PBE0@PBE predicts that the (010) AgAlSSe surface [Cc, monoclinic] (t$_{film}$ = 8.3 Å) has an electron affinity of 3.42 eV.
HSE06 gives the (110) TiSnS$_{4}$ surface [Imma, orthorhombic] (t$_{film}$ = 5.0 Å) an electron affinity of 4.95 eV.